{"compound": "AcCu3Zn2", "space_group": "P6/mmm, #191", "system": "(10-10) surface plane", "method": "DFT (r2SCAN)", "surface energy [J/m²]": 1.01}
{"compound": "Si, doped with 10^19.15 cm⁻³ B and 10^19.1 cm⁻³ As, grown at 700 °C", "method": "VASP (PBEsol with hybrid band edges)", "remark": "in holes, at the solubility limit", "base-10 logarithm of the doping limit per cm³": 17.45}
{"compound": "Y2CuO2Br3", "space_group": "Pm, #6", "method": "r2SCAN+rVV10", "formation energy per atom [eV per atom]": -2.47}
{"compound": "SiH2Cl2 in a process run at 160 °C", "method": "B3LYP-D3(BJ)", "energy at the saddle point on the oxide surface [eV]": 0.45, "reaction energy E_rxn on the oxide substrate [eV]": -0.41}
{"compound": "CaMgSi", "space_group": "I4/mmm, #139", "system": "(001) surface plane", "method": "DFT (r2SCAN)", "surface energy [J/m²]": 0.56}
{"compound": "Sr2LaF7", "space_group": "Imm2, #44", "method": "DFT (r2SCAN)", "mean atomic volume [Å³/atom]": 14.9}
{"compound": "α-Cs2CdI4", "space_group": "P21/m", "method": "hybrid DFT (HSE06)", "computed minimum vertical gap between the valence and conduction bands [eV]": 3.77}
{"compound": "rock salt TiC", "experimental value": "formation enthalpy = -184.1 kJ/mol (298.15 K, oxygen bomb calorimetry)", "method": "DFT (PBE)", "formation energy per atom [eV per atom]": -0.83}